Simulation summary

With PBEsol ΔSCF on r2SCAN+rVV10 geometries, we obtain for a C atom (in C8H10O2Ru; bonded to 2 H, C and Ru; one of 2 alike) of the adsorbed product of the step Ru(dmbd)(CO)3 → Ru(dmbd)(CO)2* + CO* (dmbd = 2,3-dimethylbutadiene) on bare W(110) (coverage 0.88 per nm²) (remark: its lab check passed, but had no case like this; the product may have lower forms) a C 1s binding energy (referenced to the Fermi level, calibrated to one measured line) of 283.46 eV.
With r2SCAN+rVV10, we obtain for the reaction Ru(tmm)(CO)3 → C7H5O3Ru* + H* (by C-H scission; Ru(tmm)(CO)3 = tricarbonyl(trimethylenemethane)ruthenium) at a full inhibitor layer of iodoethane (bound by EtI → C2H4* + I* + ½ H2; 2.5 per nm²) on Ru(0001) (clean surface) (A = 1.57 nm² per cell) (remark: an unconfirmed saddle) a QTAIM charge of the reacting Ru atom at the transition state of 0.11 e, a QTAIM charge of the reacting C atom at the transition state of -0.37 e and a QTAIM charge of the reacting H atom at the transition state of -0.02 e.
With transition-state theory on rev-vdW-DF2//r2SCAN+rVV10 (no better than guessing on published processes), we obtain for the initial uptake of HfI4 after the inhibitor acetylacetone (enol) (100 Pa; a full layer wherever it stays) on clean W(110) vs. amorphous SiO2 with 4.1 OH/nm² (precursor gas at 10 Pa) (remark: this method missed its lab check on sticking probabilities; first steps on ideal surfaces, not a film's selectivity; one patch of a glass that a learned potential made; the reference surface relaxed to a lower form; the slab has a lower form; this approach missed its lab check on selectivity) a base-10 logarithm of the uptake rate on W(110) relative to SiO2 at 150 °C of -19.8 and a base-10 logarithm of the uptake rate on W(110) relative to SiO2 at 250 °C of -17.7.
Calculations on the gas-phase dissociation SH(NEtMe)⁺ → SH + NEtMe⁺ (rearranged) with ωB97M-V//ωB97X-D3(BJ) (remark: not checked against measurements) yield a 0 K dissociation energy of 0.04 eV.
With RPBE//rev-vdW-DF2, we obtain for the reaction Co(tmeda)* → Co* + tmeda* on Co(0001) (tmeda: tetramethylethylenediamine) (remark: this method puts whole depositions too far uphill) a reaction energy relative to isolated adsorbed species, without coadsorbate interactions of 1.38 eV.
Calculations on the first transition state in the aqueous cleavage of the Si-O bond of Si(OSiH3)2(OCH3)-OSiH3 (a cluster model of SiO2) by HF2⁻ (3 further explicit waters, etchant at 1 mol/L, associative path; at this point: Si-F forms) with B3LYP-D4/C-PCM yield a d(Si–O) for the bond to the leaving group of 1.629 Å, a magnitude of the unstable-mode frequency of 125 cm^-1, an interatomic distance r(Si-F) for the developing bond of 2.226 Å and an angle θ between the incipient bond and the bond to the leaving group (LG) of 80 °.
With rev-vdW-DF2, we obtain for ZnZr2 in No. 139 (remark: not checked against measurements; has imaginary modes) an E_form of -0.18 eV atom⁻¹.
With HSE06 ΔSCF on r2SCAN+rVV10 geometries, we obtain for a C atom (in C7H9O2Si; bonded to 2 C and Si) of the adsorbed product of the step O-SiPh(OMe)2* + H2O → O-SiPh(OH)(OMe)* + MeOH (earlier: SiPh(OMe)3 binds at O-H and loses OMe as MeOH) on amorphous SiO2 with 4.1 OH groups/nm² (surface concentration Γ = 0.69 nm⁻²) (remark: not checked against measurements; one small patch, and a learned potential made the glass; the surface is metastable, as it has a lower form; the product may have lower forms) a core-level C 1s binding-energy shift (relative to C bonded to 2 C and Si in gaseous SiPh(OMe)3) of -0.02 eV.
Calculations on the reaction [Bi(H2O)8]³⁺ + HPO4²⁻ ⇌ [Bi(H2PO4)(OH)(H2O)4]⁺ + 3 H2O in aqueous solution (ligand, in any protonation state: phosphate) with ωB97M-V/C-PCM//B3LYP-D4 with no outer waters (remark: the same calculation in ωB97M-V/SMD missed its lab check) yield a log K for binding at 25 °C of 35.4.
With r2SCAN+rVV10, we obtain for polar orthorhombic ZrO2 (space group 29) with cation-site Mg at 6.25% and compensating O vacancies on 3.12% of the O sublattice ((001) film, +2% biaxial strain, Zr30Mg2O62 SQS cell, single domain, axis 1 = long axis, axis 3 ∥ P (fluorite reference)) (remark: not checked against measurements) a piezoelectric coefficient e33 of -1.61 C/m², a piezoelectric coefficient e31 of -2.11 C/m², a piezoelectric coefficient e32 of -2.02 C/m², a piezoelectric coefficient e15 of -0.24 C/m² and a piezoelectric coefficient e24 of 0.71 C/m².
Calculations on the splitting of surface-bound SiH2F into surface-bound SiH2 and one fluorine adatom on the molybdenum/silicon-terminated (110) face of tetragonal MoSi2 with harmonic transition-state theory on optB88-vdW//rev-vdW-DF2 (remark: the same calculation in rev-vdW-DF2 missed its lab check on barriers) yield a log10 of the forward rate coefficient in s⁻¹ at 200 °C of 5.1, a log10 of the forward rate coefficient in s⁻¹ at 300 °C of 6.5, a log10 of the forward rate coefficient in s⁻¹ at 400 °C of 7.6 and a log10(k_rev/s⁻¹) at 300 °C, per site at unit coverages of 7.5.
Calculations on an antimony-for-arsenic substitution in zinc-blende InAs in No. 216 (with 1 × 10²⁰ cm⁻³ of charge-neutral defects) with PBEsol (partly with r2SCAN force constants) + T-matrix and Boltzmann transport (remark: the same calculation in r2SCAN missed its lab check; the host's gap nearly or wholly closes in this functional) yield a phonon thermal conductivity k_ph at 300 K for a Casimir length of 20 nm of 2.93 W/(m K), a phonon thermal conductivity k_ph at 300 K for a Casimir length of 100 nm of 5.99 W/(m K) and a phonon thermal conductivity k_ph at 300 K for a Casimir length of 1000 nm of 11.4 W/(m K).